When GeSbO3(AsO4) in P-1 is calculated with G0W0@r²SCAN (with r²SCAN's spin-orbit coupling added), the calculated least direct gap by G0W0 with spin-orbit coupling is 5.45 eV and the calculated excess of the least direct gap over the band gap by G0W0 with spin-orbit coupling is 0.05 eV.